DFT results

We ran rev-vdW-DF2 on SrRh2As2 in P21/c (remark: doubtful: it includes the strain energy of another functional's geometry) and found that its formation energy is -0.6 eV per atom.

We ran r²SCAN+rVV10 on a neutral Ni-on-Pd antisite (next to 3 Ni and 9 Pd) in Pd4Ni in R-3m (35-atom cell) and found that its density of states within about 0.4 eV of the Fermi energy is 0.991 states/eV per atom, its spin polarization ratio near the Fermi energy is -37.55 %, its net spin magnetisation per cell is 16.92 μB and its highest spin magnetic moment among all atomic sites is 1.127 μB.

When Ti3AgTe6 in R-3 is calculated with PBEsol, the density of states within about 0.2 eV of the Fermi energy is 0.620 states/eV per atom, the G_Hill is 24.06 GPa, the Young's modulus (Voigt–Reuss–Hill average) is 60.87 GPa, the elastic tensor component C11 is 90.28 GPa, the elastic tensor component C12 is 33.12 GPa and the elastic tensor component C13 is 27.93 GPa.

When F substituting for N in Mn3N2 in I4/mmm (1 in 16) is calculated with HSE03, the net spin magnetisation per cell is 0.413 μB and the highest spin magnetic moment among all atomic sites is 3.680 μB.